First-principles data

## orthorhombic CdHgSSe [Pmm2, #25], neutral vacancy on the S sublattice (V_{S}), 32-atom cell, from the pure elements
r2SCAN results
remark: doubtful: it includes the strain energy of another functional's geometry
defect formation energy: 1.86 eV

## TiVSiGe [Cm]
TPSS results
density of states within about 0.4 eV of the Fermi level: 0.655 states/eV per atom

## monoclinic Sn₂GeSe₆ [C2/m, #12]
PBE+D3 results
remark: doubtful: it includes the strain energy of another functional's geometry
energy of formation: -0.34 eV/atom

## tetragonal Si₅CGe₄ [I-4m2, #119]
r2SCAN results
density of states within about 0.4 eV of the Fermi level: 0.069 states/eV per atom

## orthorhombic LiLa₄CuO₈ [Cmmm, #65], neutral interstitial F (Fᵢ), 28-atom cell
optB88-vdW results
net spin moment of the cell: 1 μB
largest spin moment on one atom: 0.146 μB

## orthorhombic ordered Hf₀.₅Ti₀.₅Si₂ (010) surface [Amm2, #38], 5.4 Å film
PBEsol results
surface energy: 2.27 J/m2

## Zn [Fm-3m], (001) surface, 7.7 Å film
PBE results
remark: doubtful: the k-mesh, or the interpolation on it, may be too coarse
work function: 4.33 eV
measured: Zn (P63/mmc): work function = 4.26 eV

## tetragonal PtNiSi₂ [P4mm, #99]
LDA results
density of states within about 0.4 eV of the Fermi level: 0.251 states/eV per atom

## tetragonal Ti₃Pt₂NiGe₃ (100) surface [I-4m2, #119], 6.2 Å film
r2SCAN results
work function: 4.43 eV

## tetragonal Ti₂AuCu [P4mm, #99], Zr on the Ti site (Zr_{Ti}) (next to 2 Au, 4 Cu and 8 Ti), 12.5% Zr
PBEsol results
density of states within about 0.4 eV of the Fermi level: 0.593 states/eV per atom

## wurtzite cadmium(II) sulfide (10-10) surface [P6₃mc, #186], 14.3 Å film
MACE-MPA-0 (machine-learned potential) results
surface energy: 0.30 J/m2

## monoclinic Nb₃Mo₄ (110) surface [C2/m, #12], 9.2 Å film
PBE results
density of states within about 0.2 eV of the Fermi level: 1.029 states/eV per atom

## GaAl5As2P4 [Pm]
GFN1-xTB (tight binding) results
bulk modulus: 69 GPa

## cubic Co₃Ru [Pm-3m, #221]
PBE results
net moment: 0.90 μB/atom

## orthorhombic nickel monoboride (NiB) [Cmcm, #63], (001) facet, 8.9 Å film
r²SCAN+rVV10 results
work function: 5.28 eV

## L12 AlCu3 [Pm-3m], Sn substituting for Cu, 1 in 24
PBE results
density of states within about 0.4 eV of the Fermi level: 0.280 states/eV per atom